{"compound": "zincblende InP", "space_group": "F4̄3m", "system": "Mg-O pair (Mg_In–O_P), charge 0, C3v symmetry, local vibrational mode: the highest of 4, shared by the defect's Mg and O", "method": "r2SCAN meta-GGA", "remark": "may lie within the host's longitudinal optical band", "mode kinetic energy fraction on the defect O": 0.62, "mode kinetic energy fraction on the defect Mg": 0.19, "vibration angle of the defect's O atom from a ⟨111⟩ direction [deg]": 2}
{"compound": "gas-phase dissociative electron attachment e⁻ + CoCp(py) → CoCp⁻ + pyridine", "system": "py: pyridine", "method": "PBE0-D3(BJ)//ωB97X-D3(BJ)", "remark": "not checked against measurements; a structure keeps a stray imaginary mode", "thermodynamic threshold energy at 0 K [eV]": 0.69}
{"compound": "hydroxylated (1̄11) face of monoclinic-phase ZrO₂ bearing 4.5 bridging OH groups per square nanometer", "system": "C atom (bonded to 3 H and C) of intact adsorbed EtCOOH, at a coverage of 0.75/nm²", "method": "HSE06 ΔSCF on r2SCAN+rVV10 geometries", "remark": "not checked against measurements; at best metastable, as a reacted form is lower; a bond of the surface opens", "ΔBE(C 1s) relative to the C bonded to 3 H and C in gaseous propanoic acid [eV]": -1.01}
{"compound": "Cu(110) (clean surface)", "system": "surface Cu atom (bonded to 7 Cu, and to Cl of the adsorbate; 0.1 Å above the adsorbate-free surface's top heavy atom; one of 2 alike) beside the adsorbed product of the step SiH2Cl2 → SiH2Cl* + Cl*, at a coverage of 0.93/nm²", "method": "r2SCAN ΔSCF on r2SCAN+rVV10 geometries", "remark": "its lab check passed, but had no case like this; the product may have lower forms", "Cu 2p3/2 core-level binding energy relative to E_F (calibrated against one experimental peak) [eV]": 932.38, "Cu 2p3/2 BE shift from the substrate signal [eV]": -0.42, "initial-state contribution to the Cu 2p3/2 core-level shift relative to the substrate peak [eV]": -0.58, "final-state component of the Cu 2p3/2 CLS (referenced to the substrate line) [eV]": 0.16}
{"compound": "α-Al₂O₃", "space_group": "R3̄c", "system": "Ga-vacancy pair (Ga_Al–V_O), charge -1, spin 1/2, about C1 symmetry, nucleus: Al with 5 O at 1.79 to 2.09 Å, 2.51 Å from the atom with the most spin", "method": "HSE06 hybrid DFT", "remark": "the isotropic part lacks core polarization", "smallest-magnitude principal component of A(²⁷Al) [MHz]": 277, "²⁷Al principal hyperfine constant A_ii (middle in magnitude) [MHz]": 277, "principal ²⁷Al hyperfine coupling of largest magnitude [MHz]": 323}
{"compound": "SrO-terminated, hydroxylated and reconstructed tetragonal SrTiO₃(001) surface with two-Sr-bridging OH and lattice OH, after uptake of 6.6 HF per nm²", "system": "surface area of 1.21 nm² per cell", "method": "r2SCAN+rVV10", "remark": "a rebuilt layer, which a real surface needn't reach", "number of broken back bonds per cell": 6}
{"compound": "β-Si₃N₄", "system": "Hf-Si pair (Hf_Si–Si_N), charge +3, on the N site with 3 Si at 1.73 to 1.74 Å, atom: N with 4 Si at 1.85 to 1.87 Å, 4.5 Å from the defect", "method": "r2SCAN meta-GGA", "remark": "the vacancy's electrons may be shared out unevenly", "ground-state q_Bader(N) [e]": -2.34, "shift in the QTAIM atomic charge of N from its value in the defect-free crystal [e]": -0.03}
{"compound": "bare m-HfO₂(001) surface", "system": "surface Hf atom (bonded to 5 O, and to O of the adsorbate; 0.8 Å below the adsorbate-free surface's top heavy atom; one of 2 alike) beside intact adsorbed Si(OEt)4, at a coverage of 0.95/nm²", "method": "HSE06 ΔSCF on r2SCAN+rVV10 geometries", "remark": "its lab check passed, but had no case like this; the surface is metastable, as it has a lower form; partly dissociated, with a bond stretched by over 18%; at best metastable, as a reacted form is lower; less sure for a transition metal in a compound", "Hf 4f7/2 BE shift from the substrate signal [eV]": 0.04}
{"compound": "MoHCl₄ + H₂ → MoH₂Cl₃ + HCl (gas-phase protonolysis)", "method": "ωB97X-D3(BJ)", "activation entropy ΔS‡ at 298 K and 1 bar for the doublet pathway from isolated reactants [J/(mol K)]": -121.2, "ZPE correction to the doublet barrier height measured from the isolated reactants [kJ mol⁻¹]": 10.5}
{"compound": "the gas-phase abstraction Co(Me-amd)2 + H → Co(CH3NC(CH3)NCH2)(Me-amd) + H2", "system": "Me-amd: N,N'-dimethylacetamidinate", "method": "ωB97X-D3(BJ)", "length of the reacting C–H bond in the first reactant [Å]": 1.10, "Mayer bond order of the reacting C-H bond in the first reactant": 0.96, "Hirshfeld partial charge on the Co atom of the first reactant [e]": 0.37, "Hirshfeld charge of the reaction-site C atom in the first reactant [e]": -0.07}
{"compound": "Si₃H₈_ads + F_ads → SiH₃SiH₂SiH₂_ads + HF_ads on the Si-terminated tetragonal MoSi₂(112) surface pre-covered by 14.5 fluorine atoms per square nanometre", "system": "in-plane cell area 1.24 nm²", "method": "r2SCAN+rVV10//rev-vdW-DF2", "remark": "the same calculation in rev-vdW-DF2 missed its lab check on clean surfaces' barriers; the surface itself rearranges; an adsorbed state may be short-lived; the layer rearranges into a higher form than its reference, and a lower one may exist; the layer has a lower arrangement that the search missed; the barrier may be far too high, as the path may not begin at the reactant's lowest pose; may include a further rebuilding of the surface", "reverse activation barrier from the separately adsorbed products [eV]": 2.40}
{"compound": "the reaction IrO(acac)* → Ir(acac)* + O* on Ir(100)", "system": "acac: acetylacetonate", "method": "optB88-vdW//rev-vdW-DF2", "remark": "the same calculation in rev-vdW-DF2 missed its lab check", "activation barrier relative to the adsorbed reactant [eV]": 0.68}